First-principles data

r²SCAN ΔSCF on r²SCAN+rVV10 geometries run on monoclinic HfO2(001) hydroxylated to 7.6 bridged OH groups/nm², F atom (in C4HF6; bonded to C; F-C 1.36 Å; one of 3 alike) of reacted hexafluorobutadiene (turned into C4HF6 (with H from the slab, on Hf and O)), adsorbate coverage of 0.95 per nm² (remark: its lab check passed, but had no case like this; other products may be lower) finished: EB(F 1s) (adsorbate-free surface E_vac = 0, calibrated to one experimental line) = 692.72 eV